Computed values

TaPt2Ni (100) surface (Pmmn), 11.0 Å thick
functional: BLYP
near-Fermi-level density of states (DOS, window half-width ≈ 0.2 eV): 0.499 states/eV per atom

IrCo7 (R-3m), (11-20) surface, 3.8 Å film
functional: r2SCAN meta-GGA
remark: doubtful: the cell isn't fully relaxed
near-Fermi-level density of states (DOS, window half-width ≈ 0.2 eV): 0.976 states/eV per atom
DOS spin polarization near E_F: -67.56 %
maximum spin magnetic moment on a single atom: 2.149 μB

Nb7Au (P4/mmm), neutral B interstitial defect, 32-atom supercell
functional: HSE03
near-Fermi-level density of states (DOS, window half-width ≈ 0.4 eV): 0.732 states/eV per atom

IrCoAl2 (P4/mmm), (110) surface, 4.1 Å film
functional: GGA-PBEsol
vacuum work function: 4.89 eV

Cd2Hg4ZnTe7 (Cm), Sb dopant on a Te site (site 4 of 7), on 1 of 21 sublattice sites
functional: GGA-PBEsol
calculated E_LUMO − E_HOMO: 0.000 eV

BaZnIn (010) surface (C2/m), 10.0 Å thick
functional: r2SCAN meta-GGA
remark: doubtful: it includes the strain energy of another functional's geometry
surface formation energy: 0.58 J m-2

PtAl8 (I4/mmm), Ir dopant on a Pt site, on 1 of 8 sublattice sites
functional: vdW-DF2
near-Fermi-level density of states (DOS, window half-width ≈ 0.4 eV): 0.398 states/eV per atom

HfZr2Ti3Sn3 (Amm2)
functional: HSE06 hybrid DFT
remark: doubtful: it includes the strain energy of another functional's geometry
formation energy referenced to the P-62m phases of ZrTiSn and HfTiSn: -0.108 meV/atom

MgYPd5P2 (P4/mmm), neutral Pd vacancy (14-fold site), 36-atom cell
functional: HISS
near-Fermi-level density of states (DOS, window half-width ≈ 0.4 eV): 0.184 states/eV per atom

MnFe3 (P4/mmm)
functional: MS-B86bl
magnetic moment per atom: 1.84 μ_B/atom

BaZnAl2 (11-20) surface (R-3m), 6.5 Å thick
functional: GGA-PBEsol
near-Fermi-level density of states (DOS, window half-width ≈ 0.2 eV): 0.640 states/eV per atom

PtInF6 (C2/m), Ge dopant on an In site, on 1 of 4 sublattice sites
functional: HSE06+D3(BJ)
remark: doubtful: it relaxed to a cell whose proportions differ from the given one's by over 8%
near-Fermi-level density of states (DOS, window half-width ≈ 0.4 eV): 0.164 states/eV per atom